Calculated properties

At the PET-MAD-S 1.6 (machine-learned potential) level, neutral Zr on the Hf site (site 2 of 2) in Hf4ZrC5 (space group R-3m) (30-atom cell, from the pure elements) shows a defect formation energy of 0.13 eV.

At the PBE level, a neutral H self-interstitial in InHF2 (space group P4/mmm) (32-atom cell, from the pure elements) shows a defect formation energy of 2.33 eV.

At the SevenNet-l3i5 (machine-learned potential) level, neutral Sb on the Ga site (next to 2 P and 2 Sb) in InGa2PSb2 (space group Imm2) (30-atom cell, from the pure elements) shows a defect formation energy of 1.13 eV.

At the PBEsol level, a neutral Al monovacancy (site 2 of 7) in Al7AsSb6 (space group R3m) (42-atom cell, from the pure elements) (remark: doubtful: it relaxed to a cell whose proportions differ from the given one's by over 8%) shows a defect formation energy of 3.08 eV.

At the PET-OMAD-S+D3(BJ) (machine-learned potential) level, a neutral Al-on-Ga antisite (site 1 of 3) in Ga3AlAs4 (space group P3m1) (32-atom cell, from the pure elements) shows a defect formation energy of -0.17 eV.

According to r2SCAN+D3(BJ)-ATM, a neutral O vacancy (site 4 of 5) in KLi4NbO5 (space group P-1) (44-atom cell, from the pure elements) (remark: doubtful: it includes the strain energy of another functional's geometry) has a defect formation energy of 6.55 eV.

At the LDA level, a neutral Ta self-interstitial in Y2TaNbO8 (space group P2) (24-atom cell, from the pure elements) (remark: doubtful: it includes the strain energy of another functional's geometry) shows a defect formation energy of 2.63 eV.

At the LDA level, neutral O in an interstitial position in TiRhCu2Al8 (space group P422) (24-atom cell, from the pure elements) (remark: doubtful: it includes the strain energy of another functional's geometry) shows a defect formation energy of -4.59 eV.

According to PBEsol+D3(BJ), a neutral Se vacancy (site 2 of 2) in Hg6SSe2Te3 (space group P3m1) (36-atom cell, from the pure elements) (remark: doubtful: it includes the strain energy of another functional's geometry) has a defect formation energy of 2.55 eV.

According to PBEsol, a neutral Cu monovacancy in Ba2LaCu2TlO7 (space group Pmm2) (26-atom cell, from the pure elements) has a defect formation energy of 1.70 eV.

At the r²SCAN level, a neutral Sc monovacancy (site 1 of 2) in ScInN2 (space group P-1) (24-atom cell, from the pure elements) shows a defect formation energy of 9.58 eV.

At the r2SCAN+D3(BJ) level, neutral Li in an interstitial position in H2CdO2 (space group P-3m1) (30-atom cell, from the pure elements) shows a defect formation energy of -0.34 eV.